First-principles data

Compound & Symmetry & Theory & Result \\
\hline
BaCeAgSe2S & Cmcm & r²SCAN+rVV10 & cell volume per atom 27.0 Å³/atom \\
YSiBO5 & P3121, No. 152 & DFT-r2SCAN & Pugh's ductility index (B/G) 2.94; longitudinal elastic wave velocity (vl) 7.47 km s⁻¹; transverse speed of sound 3.61 km s⁻¹; average acoustic velocity 4.06 km s⁻¹; Debye temperature θD 553 K; amorphous limit of the lattice thermal conductivity 1.7 W/m·K \\
ordered Rb0.5Na0.5CdSb & P-3m1, No. 164 & DFT-HSE06 & calculated minimum direct energy gap 0.40 eV; calculated band gap including spin-orbit coupling 0.14 eV; calculated lowest direct energy gap with spin–orbit effects 0.17 eV \\
SnRh6Sb & Fm-3m, No. 225 & DFT-r2SCAN & unscreened intraband plasma energy 3.92 eV; lowest plasmon frequency 18.71 eV; solar absorptance at zero transmittance 37 %; light transmittance τv of a 10 nm layer 12 %; mean ε2 over 800–2500 nm (interband only, no Drude term) 38 \\
C2H6Br2SSe & P21/c, No. 14 & r²SCAN+rVV10 shifted to the HSE06 gap & n(0) 2.09; clamped-ion dielectric permittivity ε(∞) 4.37; index of refraction at 589 nm 2.21; Δn(λ → ∞) 0.469; Δn at 589 nm 0.585; Abbe coefficient 11 \\
BiFr4SbCl12 & P4/mmm, No. 123 & r²SCAN+rVV10 & Vzz(Fr) -3.61 ×10²¹ V/m²; quadrupole asymmetry parameter for francium 0.18; Vzz(Bi) 3.16 ×10²¹ V/m²; quadrupole asymmetry parameter for bismuth 0.00; magnitude of the Bi quadrupole coupling constant 32.2 MHz; frequency of the uppermost Bi NQR line 5.37 MHz \\
La2AgGa2 & C2/m & DFT-r2SCAN & minimum Ga–Ga interatomic distance 2.52 Å; shortest Ag–Ga bond length 2.69 Å; shortest La–Ag bond length 3.20 Å; shortest La–Ga bond length 3.21 Å \\
FeNpTiO6 & P42nm & r²SCAN+U shifted to the HSE06 gap & calculated blueshift of the absorption onset from the bandgap 0.04 eV; direct absorption edge (α = 10 μm⁻¹) 1.85 eV; ideal PCE at 0.5 μm absorber thickness (direct transitions only) 25.2 % \\